Calculated properties

a shorted capacitor of wurtzite Al0.75Sc0.25N (0001) between Zr(0001) electrodes, 8 cation planes thick, ordered alloy with zigzag chains of the rarer cation, hcp Zr strained to fit the film, single domain, planes counted from the interface that the polarization points away from by r2SCAN+rVV10 (remark: not checked against measurements; an interface reacted) -> DOS(EF) of cation plane 7 0.0080 per eV per cation, DOS(EF) of cation plane 8 0.048 per eV per cation
Zn grown pseudomorphically on Cu(110) by DFT (PBEsol) (remark: the same calculation in r2SCAN+rVV10 missed its lab check on wetting) -> incremental formation energy per atom of layer 1 vs. unstrained bulk metal (negative values indicate wetting) -0.52 eV, film growth energy per atom for monolayer 2, referenced to the relaxed bulk metal -0.01 eV, film growth energy per atom for monolayer 3, referenced to the relaxed bulk metal -0.04 eV, areal energy cost of depositing the first monolayer from the bulk metal (negative if favorable) -0.93 J m⁻², energy released per atom on forming the first monolayer from free gas-phase atoms (positive if exothermic) 2.10 eV, energy per film atom to move the first monolayer from on top of the substrate to just below its top layer 0.24 eV